| crystal | space group | system | theory | remark | result | lab value |
|---|---|---|---|---|---|---|
| MgTi4N5 | Immm | (011) surface, ending in half a plane of Mg over N | r2SCAN meta-GGA | - | vertical relaxation of surface magnesium (negative towards the centre of the slab) 0.12 Å | - |
| MnAu4 | I4/m | (110) surface, ending in Au over Au and Mn | r2SCAN meta-GGA | - | electron work function 4.9 eV | - |
| K3(SeO4)F | I4/mcm | chlorine atom occupying an oxygen lattice site (Cl_O) | r2SCAN with HSE06 band edges | - | number of unpaired electrons in the +1 charge state 0.00; number of unpaired electrons in the 0 charge state 1; number of unpaired electrons in the -1 charge state 0.00 | - |
| Li2W2O7 | P-1 | sulfur atom occupying an oxygen lattice site (S_O), 2i site at (0.08, 0.71, 0.87) | r2SCAN with HSE06 band edges | further charges may be stable | (+4/+2) transition level above the valence band 1.82 eV; (+4/+2) transition level below the conduction band 3.29 eV; (+2/0) transition level above the valence band 1.86 eV; (+2/0) transition level below the conduction band 3.25 eV | - |
| InGaZnO4 | P2/m | vacancy-zinc pair (V_Ga–Zn_Ga), atomically ordered alloy | r2SCAN meta-GGA | Zn_Ga–v_Ga(+1) can rearrange into a lower defect; the host may rearrange around Zn_Ga–v_Ga(+1); the host may rearrange around v_Ga(0); v_Ga can rearrange into a lower defect | pairing energy (energy cost of separating the pair) for (Zn_Ga–V_Ga)^+1 formed from Zn_Ga^+1 + V_Ga^0 1.03 eV | - |
| ordered Ga0.75Al0.25P | I-42m | native phosphorus interstitial (P_i) | r2SCAN with HSE06 band edges | - | ZPL of the conduction-band-to-defect transition (initial charge state +1) 1.17 eV; d_FC (electron capture, initial charge state +1) 0.68 eV; average phonon energy for electron capture in charge state +1 16 meV; lower bound on the HR factor for electron capture at charge +1 41.7; classical activation energy for non-radiative electron capture by a centre of charge +1 0.09 eV; luminescence band maximum for radiative capture of an electron by the defect with charge +1 0.49 eV | - |
| chalcopyrite CuAlSe2 | I-42d | interstitial Cu | r2SCAN with HSE06 band edges | - | number of unpaired electrons in the +1 charge state 0.00; number of unpaired electrons in the 0 charge state 1; number of unpaired electrons in the -1 charge state 0.00 | - |
| diamond cubic Si | - | platinum-gallium pair (Pt_Si–Ga_Si) | r2SCAN meta-GGA | - | (+1/0) donor level above the valence band 0.29 eV; acceptor ionization energy (0/-1) 0.62 eV | - |
| hexagonal BaTiO3 | - | (10-10) face, terminated by 2 O, with Ba2Ti2O2 beneath, from the bulk band edges | r2SCAN meta-GGA | - | electron affinity (EA) 2.6 eV | BaTiO3 (P4mm): electron affinity = 3.82 eV |
| Ag3CuIn4Te8 | P-4 | (001) face, terminated by a half-occupied layer of Te, with AgIn, 2 Te and CuIn beneath, from the bulk band edges | HSE06 hybrid DFT | - | electron affinity (EA) 3.8 eV | - |
| Ca3Pd2Ag | P4/mmm | (103) surface, ending in Ca3Pd2Ag over Ca3Pd2Ag | r2SCAN meta-GGA | - | vertical relaxation of surface palladium (negative towards the centre of the slab) -0.38 Å; vertical relaxation of surface silver (negative towards the centre of the slab) -0.04 Å | - |
| C2H20CuLi2N6O22P6 | P-1 | (10-1) face, terminated by O (out of HNO2), with O (out of HP2O3), H (out of HO), H, O (out of HO), H, HP2O2 (out of HP2O3), HNO (out of HNO2) and O beneath, from the bulk band edges | r2SCAN+rVV10 | - | IP 6.0 eV | - |